Simulation summary

formula & case & method & remark & result \\
\hline
Ga-Zn-O in the amorphous phase (Ga:Zn at. ratio 1:1) & O atom (bonded to 4 Zn at 1.87 to 2.28 Å), defect-free, melt-quenched sample 4 & r2SCAN with semicore states & such values missed their lab check; a learned potential made the glass & ¹⁷O C_Q -3.21 MHz \\
InGaZnO4 in a low-density amorphous state at 4.75 g/cm³ & O atom (bonded to 2 Ga and 1 Zn; 1.80 Å from the defect) at an O vacancy (charge +2; the missing O was bonded to 2 Ga and 2 Zn; nearest metals Ga at 1.7 Å, Zn at 2.1 Å, Ga at 2.5 Å, Zn at 2.7 Å and Ga at 3.1 Å) & LAK on r2SCAN geometries & such values missed their lab check; a learned potential made the glass; includes a lasting rearrangement of the glass & ¹⁷O C_Q 4.32 MHz \\
In-Ga-O in the amorphous phase (In:Ga at. ratio 1:1) & O atom (bonded to 2 In and 1 Ga at 1.82 to 2.23 Å), defect-free, melt-quenched sample 7 & LAK on r2SCAN geometries & such values missed their lab check; a learned potential made the glass; the sign means little, as η is near 1 & ¹⁷O C_Q -4.94 MHz \\
In-Ga-O in the amorphous phase (In:Ga at. ratio 2:1) & O atom (bonded to 3 In and 1 Ga at 1.84 to 2.34 Å), defect-free, melt-quenched sample 6 & r2SCAN with semicore states & such values missed their lab check; a learned potential made the glass & ¹⁷O C_Q -2.92 MHz \\
Ga-Zn-O in the amorphous phase (Ga:Zn at. ratio 5:1) & O atom (bonded to 3 Ga at 1.85 to 1.95 Å) (the higher in coupling of 2 such), defect-free, melt-quenched sample 8 & r2SCAN with semicore states & such values missed their lab check; a learned potential made the glass & ¹⁷O C_Q 5.44 MHz \\
amorphous In-Ga oxide (In:Ga = 1:5) & O atom (bonded to 2 In and 1 Ga; 2.57 Å from the defect) at interstitial H (charge -1; as H on metal; nearest metals Ga at 1.6 Å, In at 2.3 Å, Ga at 3.0 Å, In at 3.1 Å and Ga at 3.2 Å) & HSE06 on r2SCAN geometries & such values missed their lab check; a learned potential made the glass; usually not the lowest form at this charge & ¹⁷O C_Q 6.11 MHz \\
amorphous InGaZnO_x (In/Ga/Zn molar ratio 1/4/1) & O atom (bonded to 1 In, 2 Ga and 1 Zn; 3.36 Å from the defect) at interstitial H (charge -1; as H on metal; nearest metals Ga at 1.8 Å, In at 1.9 Å, Ga at 2.8 Å, Ga at 3.0 Å and Zn at 3.2 Å) & HSE06 on r2SCAN geometries & such values missed their lab check; a learned potential made the glass; usually not the lowest form at this charge & ¹⁷O C_Q -3.63 MHz \\
In-Zn-O in the amorphous phase (In:Zn at. ratio 2:1) & O atom (bonded to 4 In; 3.68 Å from the defect) at interstitial H (charge +1; as a hydroxyl; nearest metals Zn at 2.4 Å, Zn at 2.5 Å, Zn at 2.5 Å, In at 2.8 Å and Zn at 2.9 Å) & HSE06 on r2SCAN geometries & such values missed their lab check; a learned potential made the glass & ¹⁷O C_Q 2.81 MHz \\
In-Zn-O in the amorphous phase (In:Zn at. ratio 1:5) & O atom (bonded to 4 Zn; 2.87 Å from the defect) at interstitial H (charge -1; as H on metal; nearest metals Zn at 1.7 Å, Zn at 1.8 Å, Zn at 2.2 Å, Zn at 2.7 Å and Zn at 2.7 Å) & DFT-r2SCAN & such values missed their lab check; a learned potential made the glass; usually not the lowest form at this charge & ¹⁷O C_Q 2.30 MHz; asymmetry η_Q of the quadrupole coupling tensor 0.33 \\
amorphous InGaZnO_x (In/Ga/Zn molar ratio 3/2/1) & O atom (bonded to 3 In and 1 Ga; 3.21 Å from the defect) at an O vacancy (charge 0; the missing O was bonded to 1 In, 1 Ga and 1 Zn; nearest metals Zn at 1.6 Å, Ga at 1.6 Å, In at 2.2 Å, Ga at 3.2 Å and Ga at 3.7 Å) & LAK on r2SCAN geometries & such values missed their lab check; a learned potential made the glass; the sign means little, as η is near 1 & ¹⁷O C_Q -2.63 MHz \\
amorphous In-Zn oxide (In:Zn = 5:1) & O atom (bonded to 3 In and 1 Zn; 3.23 Å from the defect) at an O vacancy (charge +2; the missing O was bonded to 3 In; nearest metals In at 2.3 Å, In at 2.5 Å, In at 3.2 Å, In at 3.6 Å and In at 3.7 Å) & DFT-r2SCAN & such values missed their lab check; a learned potential made the glass; includes a lasting rearrangement of the glass & ¹⁷O C_Q 2.28 MHz; asymmetry η_Q of the quadrupole coupling tensor 0.69 \\
amorphous In-Ga-Zn oxide (In:Ga:Zn = 2:3:1) & O atom (bonded to 2 In and 1 Ga; 3.05 Å from the defect) at interstitial H (charge -1; as H on metal; nearest metals In at 1.8 Å, In at 2.1 Å, Ga at 2.7 Å, Ga at 2.8 Å and In at 3.2 Å) & LAK on r2SCAN geometries & such values missed their lab check; a learned potential made the glass; the structure isn't a minimum in HSE06; usually not the lowest form at this charge; includes a lasting rearrangement of the glass; the sign means little, as η is near 1 & ¹⁷O C_Q -3.28 MHz \\
amorphous InGaZnO_x (In/Ga/Zn molar ratio 5/1/6) & O atom (bonded to 3 In; 2.98 Å from the defect) at an O vacancy with one H 2.0 Å away (charge -1; as H on metal; the missing O was bonded to 1 In, 1 Ga and 1 Zn; the metals nearest to the vacant site are Zn at 1.6 Å, Ga at 1.7 Å, In at 2.3 Å, Zn at 3.4 Å and In at 3.4 Å) & DFT-r2SCAN & such values missed their lab check; a learned potential made the glass; it may ionize in a larger cell; metals trap two of the electrons, and in HSE06 such forms are almost never as stable as charge +1; the sign means little, as η is near 1 & ¹⁷O C_Q 3.39 MHz; asymmetry η_Q of the quadrupole coupling tensor 0.90 \\
Ga-Zn-O in the amorphous phase (Ga:Zn at. ratio 2:1) & O atom (bonded to 1 Ga and 3 Zn; 3.72 Å from the defect) at interstitial H (charge +1; as a hydroxyl; nearest metals Ga at 2.4 Å, Ga at 2.4 Å, Ga at 2.6 Å, Ga at 2.9 Å and Ga at 2.9 Å) & LAK on r2SCAN geometries & such values missed their lab check; a learned potential made the glass; includes a lasting rearrangement of the glass & ¹⁷O C_Q -1.62 MHz \\
In-Ga-O in the amorphous phase (In:Ga at. ratio 3:1) & O atom (bonded to 2 In and 1 Ga; 3.27 Å from the defect) at an O vacancy (charge +2; the missing O was bonded to 3 In and 1 Ga; nearest metals In at 2.1 Å, Ga at 2.4 Å, In at 2.5 Å, In at 2.7 Å and Ga at 3.3 Å) & LAK on r2SCAN geometries & such values missed their lab check; a learned potential made the glass & ¹⁷O C_Q 3.37 MHz \\
amorphous InGaZnO_x (In/Ga/Zn molar ratio 2/1/3) & O atom (bonded to 3 In and 1 Zn at 1.99 to 2.37 Å), defect-free, melt-quenched sample 3 & LAK on r2SCAN geometries & such values missed their lab check; a learned potential made the glass & ¹⁷O C_Q 2.05 MHz \\
amorphous InGaZnO_x (In/Ga/Zn molar ratio 3/1/1) & O atom (bonded to 3 In and 1 Ga; 3.63 Å from the defect) at interstitial H (charge -1; as a hydroxyl; nearest metals Ga at 2.5 Å, In at 2.6 Å, In at 2.6 Å, Ga at 2.6 Å and In at 3.1 Å) & DFT-r2SCAN & such values missed their lab check; a learned potential made the glass; metals trap two of the electrons, and in HSE06 such forms are almost never as stable as charge +1 & ¹⁷O C_Q 4.02 MHz; asymmetry η_Q of the quadrupole coupling tensor 0.53 \\
In-Ga-O in the amorphous phase (In:Ga at. ratio 1:2) & O atom (bonded to 2 In and 2 Ga; 2.58 Å from the defect) at an O vacancy (charge +2; the missing O was bonded to 1 In and 2 Ga; nearest metals Ga at 2.1 Å, Ga at 2.2 Å, In at 2.9 Å, In at 3.3 Å and Ga at 3.4 Å) & HSE06 on r2SCAN geometries & such values missed their lab check; a learned potential made the glass & ¹⁷O C_Q 4.03 MHz \\